90° head-to-tail DW on (101) in o-ZrO2 (Pca2_1), a twin that exchanges a and c, by the operation (c,-b,a)
functional: r2SCAN+rVV10
remark: not checked against measurements
domain wall formation energy (DWE): 582.2 mJ/m²
barrier for the whole wall to move one step, with oxygen staying in its cation tetrahedron: 41.6 mJ/m²
field that eliminates the Peierls barrier for rigid wall motion at 0 K, with oxygen retained in its cation tetrahedron: 5.2 MV/cm
change of P across the DW, with O remaining inside its cation tetrahedron: 74.6 μC/cm²
excess thickness due to the domain wall: 3 pm

the 180° domain wall on (010) in polar orthorhombic (Pca21) HfO2, with the tetragonal pattern reversed and the polar layers in register, which is locally Pbca
functional: PBEsol
remark: not checked against measurements; a lower form on the path isn't counted
domain wall formation energy (DWE): -31.4 mJ/m²
barrier for the whole wall to move one step, with oxygen staying in its cation tetrahedron: 571.3 mJ/m²